| crystal | space group | system | experimental value | method | remark | result |
|---|---|---|---|---|---|---|
| Na2SrZnSb2 | P2_1/m | - | - | HSE06 | - | computed least direct gap 0.63 eV |
| MnF4 | P4_32_12 | - | - | r2SCAN+U | - | bulk modulus 2 GPa |
| TlCuZrTe3 | P2_1/m | - | - | r2SCAN, of the electrons alone, at long wavelengths | - | refractive index 3.653; birefringence 0.766 |
| Li2CdGeS4 | I-4 | - | - | vdW-DF3-opt2 | - | formation energy -0.90 eV/atom |
| Ca(BF4)2 | I4/m | - | - | r2SCAN+rVV10 | - | lowest optical vibration at Γ 70 cm⁻¹; highest vibration at Γ, with the longitudinal shift 1175 cm⁻¹ |
| Na2TeO4 | Imma | - | Na2TeO4 (phase not stated): formation enthalpy -313 kcal/mol (298 K) | r2SCAN | - | formation energy -1.49 eV/atom |
| LuHS | P-6m2 | - | - | r2SCAN | - | formation energy -1.70 eV/atom |
| AlO(OH) | Pmn2_1 | - | AlO(OH) (boehmite, Cmcm): formation enthalpy -996.4 kJ/mol (298.15 K) | r2SCAN | - | formation energy -2.47 eV/atom |
| Li2ZnGa | R-3m | - | - | r2SCAN+rVV10, for the best-conducting or the mean polarisation | - | energy of the lowest plasmon for the best-conducting or the mean polarisation 2.26 eV |
| NaCu2NbS4 | Ama2 | - | - | DD-r2SCANH with spin-orbit coupling | - | computed band gap 3.09 eV |
| Sr6Si2NH | P4/m | - | - | r2SCAN | - | volume 27.2 Å³/atom |
| GeTe3I2 | P-3m1 | - | - | HSE06 | - | computed least direct gap 1.27 eV |
| cubic CsGeBr3 | Pm-3m | temperature: 300 | - | self-consistent phonons (a learned potential corrected by r2SCAN, on DFT's structure as the potential relaxed it when warm) | - | lowest static frequency in the superlattice at 300 K by SCPH in a potential corrected to r2SCAN -30 cm⁻¹; static frequency of the softest mode that doubles the cell at 300 K by SCPH in a potential corrected to r2SCAN -23 cm⁻¹; static frequency of the lowest optical mode at Γ at 300 K by SCPH in a potential corrected to r2SCAN -30 cm⁻¹; static frequency of the lowest optical mode at Γ, if it's polar, at 300 K by SCPH in a potential corrected to r2SCAN -30 cm⁻¹; anharmonicity σ at 300 K by SCPH as relaxed by a learned potential corrected to r2SCAN 0.92 |
| PaNpCo2 | P222_1 | - | - | r2SCAN | - | largest atomic moment 2.60 μB; magnetisation 0.00 T; size of the spin polarisation at Fermi level 0.0 % |
| ordered Ta0.5Nb0.5Re | Fm-3m | - | - | r2SCAN | - | phonon-limited resistivity at 300 K along the best direction in r2SCAN 4.60 μΩ cm; ratio of the highest to the lowest resistivity by direction in r2SCAN 1; phonon-limited resistivity at 77 K by Ziman's formula in r2SCAN 0.57 μΩ cm; rise of the phonon-limited resistivity with temperature at 300 K in r2SCAN 0.374 % per K; Drude lifetime of the electrons at 300 K in r2SCAN 41.3 fs; plasma energy in r2SCAN 5.08 eV |
| Fe2PtCu | P4/mmm | - | - | r2SCAN | - | spin polarisation of the current, negative for the minority spin 47 %; lowest plasma frequency of any direction 6.35 eV; highest plasma frequency of any direction 6.79 eV; resistivity times mean free path 8.3 10⁻¹⁶ Ω m²; resistivity times mean free path, along the best axis 7.5 10⁻¹⁶ Ω m²; resistivity times mean free path, along the worst axis 10.5 10⁻¹⁶ Ω m² |
| PbZrS3 | Pnma | temperature: 300 | - | Boltzmann equation in PET-MAD, on a structure that the potential relaxed and DFT didn't | - | mean lattice thermal conductivity at 300 K by the Boltzmann equation in a learned potential 1.16 W/(m K); lattice thermal conductivity in its best direction at 300 K by the Boltzmann equation in a learned potential 1.20 W/(m K); lattice thermal conductivity in its worst direction at 300 K by the Boltzmann equation in a learned potential 1.12 W/(m K); ratio of the best direction's lattice thermal conductivity to the worst's at 300 K by the Boltzmann equation in a learned potential 1.07; mean lattice thermal conductivity with one isotope of each element at 300 K by the Boltzmann equation in a learned potential 1.17 W/(m K); mean width of the phonons, as a share of their frequency, at 300 K by the Boltzmann equation in a learned potential 6.0 % |
| Pd2AuTe3Se3 | P31m | - | - | r2SCAN+rVV10, from the optical spectrum | - | plasma energy of the free electrons 4.75 eV |
| La2Yb | Immm | - | - | r2SCAN | - | volume 36.1 Å³/atom |
| Be(N3)Br | C2/m | - | - | r2SCAN+rVV10 | - | density 2.44 g/cm³; energy above competing phases 315 meV/atom; cohesive energy 4.21 eV/atom |
| ZnScGaO4 | R3m | - | - | r2SCAN+rVV10 | - | formation energy -2.63 eV/atom |
| RuBr2F | Immm | - | - | optB86b-vdW | the magnetic order is undecided | magnetic moment 0.25 μB/atom |
| In3Ta3O6(BO3)2 | P-62m | - | - | HSE06 | - | computed least direct gap 2.44 eV |
| MgNiO3 | R-3 | - | - | r2SCAN, of the electrons alone, at long wavelengths | - | refractive index 2.690; birefringence 0.397 |